First-principles data

When Zr3Ti3FeSe2 (#157) is calculated with PET-OMat-S (machine-learned potential), the formation energy is -0.6 eV atom⁻¹.
When ordered Ag3In0.5Al0.5 (#148) is calculated with r2SCAN+SOC, the average DOS within approximately ±0.2 eV of the Fermi level is 0.232 states/eV per atom.
When Ni5Cu7 (#156) is calculated with SevenNet-0 (machine-learned potential), the VRH shear modulus G is 46.70 GPa, the VRH-averaged elastic modulus E is 127.0 GPa, the single-crystal elastic constant C11 is 226.7 GPa, the single-crystal elastic constant C12 is 135.9 GPa, the single-crystal elastic constant C13 is 97.56 GPa and the single-crystal elastic constant C33 is 242.5 GPa.
When Al(B) in Mn2Co21B6 (#225) (1/6 substitution) is calculated with r2SCAN+rVV10, the average DOS within approximately ±0.4 eV of the Fermi level is 0.893 states/eV per atom, the spin polarization near the Fermi level is -54.23 %, the net spin magnetization integrated over the cell is 37.46 μB and the maximum atom-resolved spin moment is 3.555 μB.
We ran r2SCAN+D3(BJ) on the ZrV4Ru5(110) surface (#123) (d_slab = 6.3 Å) and found that its average DOS within approximately ±0.2 eV of the Fermi level is 0.851 states/eV per atom.
We ran r²SCAN on Sr(Ba) in Ba2Pt8As (#8) (1/6 substitution) and found that its average DOS within approximately ±0.4 eV of the Fermi level is 0.478 states/eV per atom.
When Cs3La3TeS5 (#8) is calculated with r²SCAN, the calculated bandgap is 2.6 eV.
When Fe5CoNi4 (#123) is calculated with PET-OMat-S (machine-learned potential), the formation energy is 0.0 eV atom⁻¹.